Formula & System & Method & Remark & Result \\
\hline
SiCl4 adsorbed on Si(100)-(2×1), with one H on each dimer atom & coverage 0.85 per nm², intact & r2SCAN+rVV10 & not checked against measurements & adsorption energy, negative when adsorption is favourable -0.30 eV \\
Al(C2H5)3 adsorbed on Al-terminated γ-TiAl(110) & - & optB88-vdW//rev-vdW-DF2 & the same calculation in rev-vdW-DF2 missed its lab check; some starts fell apart, so it may be short-lived & surface binding energy of the adsorbate, Eb (negative if bound) -1.14 eV; ΔEf (vs. Al(s), CH4(g), H2(g)) 3.06 eV \\
SiCl4 adsorbed on the β-Si3N4(0001) surface bearing 6.0 F and 6.0 NH groups per nm² & coverage 0.67 per nm², intact & rev-vdW-DF2//r2SCAN+rVV10 & not checked against measurements & adsorption energy, negative when adsorption is favourable -0.32 eV \\
BH3 adsorbed on the amorphous Al2O3 surface carrying 7.2 OH per square nanometre & coverage 0.90 per nm², intact & RPBE-D3//r2SCAN+rVV10 & not checked against measurements; one small patch, and a learned potential made the glass; counts from the monomer, though the vapour can be largely dimers; the surface is metastable, as it has a lower form; a bond of the surface opens & adsorption energy, negative when adsorption is favourable -1.50 eV \\
NH3 adsorbed on Ru(0001) precovered with 11.8 O per nm² & 1.02 nm² cell & rev-vdW-DF2 & this method missed its lab check on clean surfaces & surface binding energy of the adsorbate, Eb (negative if bound) -1.66 eV; ΔE_ads relative to the clean surface (positive = weaker adsorption) -0.48 eV \\
H2O adsorbed on amorphous SiO2 with 2.1 OSiMe3 and 2.1 OH per nm² & coverage 0.69 per nm², intact & RPA+rSE@PBEsol//r2SCAN+rVV10 & not checked against measurements; distant slab atoms move, so it may depend on the cell's size; one small patch, and a learned potential made the glass; the surface is metastable, as it has a lower form & adsorption energy, negative when adsorption is favourable -0.57 eV \\
InCl3 adsorbed on the hydroxylated bixbyite In2O3 (111) surface (3.4 bridging OH nm⁻²) & coverage 0.56 per nm², intact & rev-vdW-DF2//r2SCAN+rVV10 & not checked against measurements; counts from the monomer, though the vapour can be largely dimers & adsorption energy, negative when adsorption is favourable -2.25 eV \\
MeNH2 adsorbed on bare Mo(110) & coverage 0.89 per nm², intact & rev-vdW-DF2 & the same calculation in r2SCAN+rVV10 missed its lab check & adsorption energy, negative when adsorption is favourable -1.29 eV \\